According to DFT (PBE), TaMoC2 [Pmm2] (remark: doubtful: it includes the strain energy of another functional's geometry) has a formation energy of -0.20 eV per atom.
At the PBEsol+D3 level, InGa2AlO6 [R3] (R3 order with 46% unlike pairs) (remark: doubtful: it includes the strain energy of another functional's geometry) shows a formation energy of -2.17 eV per atom.